Simulation summary

With r2SCAN+U+rVV10, we obtain for Co3TeO8 (R-3m, #166) a ħω_p of 0.41 eV, a Fermi-surface rms average of vF of 1.69 ×10⁵ m/s, a figure of merit ρ0λ of 517 ×10⁻¹⁶ Ω m², a ħω_p,min of 0.03 eV, a largest principal value of ωp of 0.50 eV and a resistivity scaling figure of merit ρλ for the best axis of 346 ×10⁻¹⁶ Ω m².
With r2SCAN meta-GGA, we obtain for CuPd12La4 (Im-3m, #229) a ħω_p of 3.71 eV, a Fermi-surface rms average of vF of 7.17 ×10⁵ m/s and a figure of merit ρ0λ of 26.2 ×10⁻¹⁶ Ω m².